First-principles data

Q: What does HSE06-D3(BJ)//r2SCAN+rVV10 give for the reaction Cd* + 2 F* + H(Me2amd)(g) → Cd vacancy + CdF(Me2amd)(g) + HF(g) (Me2amd = N,N'-dimethylacetamidinate) at a top Cd atom (originally bonded to 7 F) on CdF2(111) facet (1.50 nm² surface cell) (remark: r2SCAN+rVV10 missed its lab check on which materials etch)?
A: The overall reaction energy, normalised to the number of atoms removed is 4.03 eV.

Q: What does RPBE//r2SCAN+rVV10 give for the reaction Mg* + 2 HCl(g) + PEt3(g) → Mg vacancy holding 2 H + MgCl2(PEt3)(g) at a top Mg atom (originally bonded to 5 O) on pristine MgO(100) surface (1.41 nm² surface cell) (remark: not checked against measurements)?
A: The overall reaction energy, normalised to the number of atoms removed is -0.14 eV.

Task: estimate the RPBE//r2SCAN+rVV10 result for the reaction Hf* + 4 F* + C2H6(g) → Hf vacancy + HfF3(C2H5)(g) + HF(g) at a top Hf atom (originally bonded to 6 F) on amorphous HfOF2 (1.39 nm² cell) (remark: r2SCAN+rVV10 missed its lab check on which materials etch; one site of one small amorphous model).
Answer: overall reaction energy, normalised to the number of atoms removed 3.08 eV

Q: What does r2SCAN+rVV10 give for the reaction Y* + 3 F* + Al(CH3)3(g) → YF2(CH3)(g) + AlF(CH3)2(g) at the added Y atom (originally bonded to 6 F) on YF3(010) with one added YF3 unit (1.66 nm² surface cell) (remark: this method missed its lab check on which materials etch)?
A: The overall reaction energy, normalised to the number of atoms removed is 4.05 eV.